First-principles data

| formula | space group | theory | ΔEf [eV/atom] |
|---|---|---|---|
| tetragonal YSc₂GaO | P4/mmm, #123 | r2SCAN | -1.6 |
| tetragonal ZrPd₇Ga₂ | I4/mmm, #139 | r2SCAN | -0.7 |
| Sc2Mg2Au3 | R-3m | r2SCAN | -0.6 |
| orthorhombic CuPtO₂ | Pmmm, #47 | r2SCAN | -0.6 |